First-principles data

| Compound | Space group | System | Theory | Remark | Result |
|---|---|---|---|---|---|
| scission of surface-bound CNH2 into surface-bound NH2 and a carbon adatom on the Al/Co termination of CoAl(110) | - | - | r²SCAN+rVV10//rev-vdW-DF2 | the same calculation in rev-vdW-DF2 missed its lab check; the slab's lower magnetic state isn't used | E_a from the adsorbed reactant 1.69 eV |
| Ca5Pb3 intermetallic | P63/mcm | relaxed using the r2SCAN functional | r²SCAN + SOC | - | a-axis ρ₀λ figure of merit in the constant-mean-free-path approximation 75.2 ×10⁻¹⁶ Ω m²; ρ₀λ product along c (constant mean free path approximation) 29.7 ×10⁻¹⁶ Ω m²; ρλ product (constant mean free path, from the direction-averaged conductivity) 49.8 ×10⁻¹⁶ Ω m² |
| low-density non-crystalline InGaZnO4 (mass density 5.24 g/cm³) | - | O atom (bonded to 3 In and 1 Zn; 3.00 Å from the defect) at an O vacancy (charge 0; the missing O was bonded to 1 In, 1 Ga and 1 Zn; nearest metals In at 1.4 Å, Ga at 1.4 Å, Zn at 2.6 Å, Zn at 3.4 Å and Zn at 3.5 Å) | r²SCAN | such values missed their lab check; a learned potential made the glass | ¹⁷O C_Q 2.90 MHz; EFG asymmetry parameter η 0.77 |
| dissociation of adsorbed SiCl2 into adsorbed SiCl and an adsorbed Cl atom on Si-terminated IrSi(011) (axes b < a < c) | - | - | optB88-vdW//rev-vdW-DF2 | not checked against measurements | ΔE of reaction with adsorbates at infinite separation 0.01 eV |
| gas-phase dissociation Rh(hfac)(CO)2 → Rh(CO)2 + hfac | - | hfac: hexafluoroacetylacetonato | ωB97M-V//ωB97X-D3(BJ) | not checked against measurements | bond dissociation energy (BDE) at 0 K 4.39 eV |
| MoSi2 (molybdenum silicide) | I4/mmm | Ru hopping between interstitial positions | r²SCAN | - | ruthenium Bader net charge in the minimum-energy state -2.65 e; m_Ru, lowest-energy state 0.0 Bohr magnetons; ground-state relaxation volume 26.9 Å³; minimum Ru-Si distance in the ground state 2.15 angstrom; minimum Ru-Mo distance in the ground state 2.66 angstrom |
| aqueous reaction of the OH⁻ anion with Zn(OH)(H2O)2-OSn(OH)3 (a model cluster for oxides of In, Ga, Zn or Sn, including IGZO and ITO) that breaks the Zn-O bond | - | 3 more waters included explicitly, 1 mol dm⁻³ etchant, proceeds by hydrolysis | LC-ωPBE-D3(BJ)/SMD//B3LYP-D4 | this method missed its lab check; the metal has fewer neighbors than in many solids, so may react far more easily than its film; the metal may hold too few waters; ωB97M-V's barriers on metals are below measured ones; forms with a further bridge, which can be much lower, were left out | activation free energy at 25 °C (largest rise from the reactants or any earlier minimum) 63.6 kJ mol⁻¹; log10 k (Eyring, per bond, k in s⁻¹, 25 °C, 1 M etchant) 1.7 |
| elementary step HCOO* → CO2* + H* on CO-covered Rh(111) with 6.0 preadsorbed CO per nm² | - | simulation cell of 1.01 nm² in the surface plane | RPBE//rev-vdW-DF2 | not checked against measurements | ΔE of reaction with adsorbates at infinite separation -0.35 eV |
| reaction MoOCl4(g) → Mo(s) + 2 Cl2(g) + 1/2 O2(g) | - | - | optB88-vdW//rev-vdW-DF2 | this method missed its lab check, putting depositions too far uphill | E_elec(products) − E_elec(reactants) 6.89 eV; reaction free energy at 200 °C with each gas at 1 bar 5.90 eV; reaction free energy at 300 °C with each gas at 1 bar 5.70 eV; reaction free energy at 400 °C with each gas at 1 bar 5.51 eV |
| elementary step CH3CH(CH3)OH* → CH3CH(CH3)O* + H* on F-covered Ir(111) with 11.6 preadsorbed F atoms per nm² | - | simulation cell of 1.03 nm² in the surface plane | harmonic transition-state theory on RPBE//rev-vdW-DF2 | any barrier to entering the layer is left out; may be too fast, as any rise to the separated fragments isn't counted | log10 γ (reaction probability per gas-phase collision with the surface, no blocking by the layer, 300 °C) -9.7 |
| α-quartz SiO2 | - | complex formed by a Ga-on-Si substitution and a H interstitial defect (Ga_Si–H_i), charge +1, spin 1/2, about C1 symmetry, nucleus: O with 2 Si at 1.58 to 1.64 Å, 2.56 Å from the atom with the most spin | HSE | HSE06, which gave the structure, may spread the hole too far | site-projected net spin of p character (PAW sphere) 0.054 electrons |
| wurtzite CdS | - | Zn interstitial defect (Zn_i) | DD-RSH-CAM | - | r_min(Zn–S), charge state q = +2 2.29 angstrom; r_min(Zn–S), charge state q = +1 2.48 angstrom; r_min(Zn–S), charge state q = 0 2.71 angstrom |
| Ge vacancy in free-standing puckered monolayer GeS | - | - | rev-vdW-DF2 | - | stable charge state at midgap Fermi level 0.00 e |
| bare platinum(111) | - | reaction Ru(tmm)(CO)3 → Ru(tmm)(CO)2* + CO* (Ru(tmm)(CO)3 = tricarbonyl(trimethylenemethane)ruthenium) at a full inhibitor layer of aniline (bound by aniline → aniline*; 1.8 per nm²), lateral cell area: 1.67 nm² | r²SCAN+rVV10 | the inhibitors move aside, over an unknown barrier | TS bond length of the reacting Ru–C pair 2.45 angstrom; TS bond length of the reacting Ru–Pt pair 2.78 angstrom; TS bond length of the reacting C–Pt pair 2.05 angstrom |
| Si0.5Ge0.5(100)-(2×1) slab whose dimer atoms each carry one H | - | surface Si atom (bonded to 3 Ge, and to Si of the adsorbate; 0.1 Å above the adsorbate-free surface's top heavy atom) beside the adsorbed product of the step Si-H* + SiMe3(NMe2) → Si-SiMe3* + HNMe2, surface concentration Γ = 0.82 nm⁻² | r²SCAN ΔSCF on r²SCAN+rVV10 geometries | its lab check passed, but had no case like this; one random arrangement of the alloy; the product may have lower forms | Si 2p3/2 XPS peak position on a binding-energy scale zeroed at the adsorbate-free surface's vacuum level and calibrated with one measured line 103.82 eV; Si 2p3/2 BE shift from the substrate signal -0.13 eV; initial-state contribution to the Si 2p3/2 core-level shift relative to the substrate peak -0.20 eV; Si 2p3/2 XPS shift due to final-state effects, measured from the substrate's own peak 0.07 eV |
| dissociative electron ionisation of an isolated S(O)H2 molecule giving neutral S(O)H, H⁺ and 2 outgoing electrons | - | - | r²SCAN-D4//ωB97X-D3(BJ) | not checked against measurements | 0 K thermochemical threshold energy 15.90 eV |
| gaseous SiMe2Cl2 | - | name: dichlorodimethylsilane | PBE0-D3(BJ)//ωB97X-D3(BJ) | this method's mean absolute error is over its lab check's limit; the ion is at best metastable | EA_ad -0.06 eV |
| Rh2Si (rhodium silicide) | Pnma | (111)-oriented surface, outer planes as cut: Rh/Rh/Rh/Rh at depths of 0.0/0.1/0.3/0.5 Å, axes: 5.5 × 3.9 × 7.4 Å | optB88-vdW//rev-vdW-DF2 | not checked against measurements | workfunction 4.63 eV |
| mono-H-terminated Si(100)-(2×1) (one H bonded to each dimer atom) | - | etch step H(g) → H (on its neighbour Ge), with the surface's Si-Ge parted (the first reaction of H• near the Si-Ge back bond of (*Ge)2(*GeH)SiH; Ge in place of three of the site's Si neighbours), lateral cell area of 1.18 nm² | r²SCAN+rVV10 | this method missed its lab check on barriers; another bond may react more easily; no saddle was found; semilocal DFT tends to lower or remove radicals' barriers | energy barrier from the start of the reaction path 0.00 eV |
| reaction Ru(CH3)Cp(CO)2* → Ru(CH2)Cp(CO)2* + H* on Ru(0001) | - | - | harmonic transition-state theory on RPBE//rev-vdW-DF2 | it probably has a faster way to split | log10(k_1/s⁻¹), forward step, T = 200 °C 9.6; log10(k_1/s⁻¹), forward step, T = 300 °C 10.1; log10(k_1/s⁻¹), forward step, T = 400 °C 10.5; log10(k_rev/s⁻¹) at 300 °C, per site at unit coverages 4.3; log10 of the reactive uptake coefficient per gas-surface collision at T = 300 °C -5.5 |
| post-reaction complex of the silylation Ni(CH2CHCH2)2 + Si2H6 → Ni(CH2CHCH2)(SiH3) + SiH3CH2CHCH2 in the gas phase | - | singlet spin state | ωB97X-D3(BJ) | - | r_Si–C (bond formed during the reaction) 1.87 angstrom; Mayer bond order of the Si–C bond formed in the reaction 1.05 |
| aqueous conversion of [Cd(NO3)2(H2O)4] (pentagonal bipyramidal, singlet, ligand bound by 3 O) to [Cd(NO3)2(H2O)3] (pentagonal bipyramidal, singlet, ligand bound by 4 O) | - | balanced by liquid water; ligand, in any protonation state: nitrate | LC-ωPBE-D3(BJ)/SMD//B3LYP-D4 with no outer waters | not checked against measurements | Gibbs energy change under standard-state conditions at 25 °C -6.9 kJ mol⁻¹ |
| formation of [Fe(C4H5NO4)(H2O)3]⁺ from [Fe(H2O)6]³⁺ and C4H5NO4²⁻ in aqueous solution with release of 3 H2O | - | ligand, in any protonation state: iminodiacetate | PBE0-D3(BJ)/SMD//B3LYP-D4 with no outer waters | the same calculation in ωB97M-V/SMD missed its lab check; the method's mean absolute error on like measurements is 8.8 log units | lg K for complex formation at 25 °C 36.9 |
| O–Y pair (neutral atoms, isolated) | - | zero of energy at infinitely separated atoms, lowest electronic state obtained | scalar-relativistic CCSD(T) | not checked against measurements | pair interaction energy at an interatomic distance of 0.3 Å 2543.9 eV; pair interaction energy at an interatomic distance of 0.35 Å 1732.2 eV; pair interaction energy at an interatomic distance of 0.4 Å 1219.3 eV; pair interaction energy at an interatomic distance of 0.45 Å 885.2 eV; pair interaction energy at an interatomic distance of 0.5 Å 659.7 eV; pair interaction energy at an interatomic distance of 0.6 Å 382.4 eV |